Computed values

MgPtO$_3$ (R-3, No. 148), temperature: 300 / Boltzmann equation in the hybrid HSE06 / mean lattice thermal conductivity in HSE06 at 300 K 21.5 W/(m K) / lattice thermal conductivity in its worst direction at 300 K by the Boltzmann equation in HSE06 13.36 W/(m K) / ratio of the best direction's lattice thermal conductivity to the worst's at 300 K by the Boltzmann equation in HSE06 1.92 / mean width of the phonons, as a share of their frequency, at 300 K by the Boltzmann equation in HSE06 0.88 % / share of the lattice thermal conductivity that is tunnelling between modes at 300 K by the Boltzmann equation in HSE06 1.08 %
K4ZnGa12P10 (I-43m), temperature: 600, bands: hse06, carriers: electrons, doping: 19 / r2SCAN's bands fitted to HSE06's (with spin-orbit coupling) / band gap of the bands used, in HSE06 with spin-orbit coupling 1.53 eV
NbMo (Pm-3m) / r²SCAN / formation energy -0.13 eV/atom
wurtzite HgTe / derived from Boltzmann transport at a constant relaxation time (r2SCAN's bands fitted to HSE06's, with spin-orbit coupling), and from Boltzmann transport with scattering in proportion to the density of states (r2SCAN's bands fitted to HSE06's, with spin-orbit coupling) / Seebeck coefficient without doping at 300 K on which both models agree -74 μV/K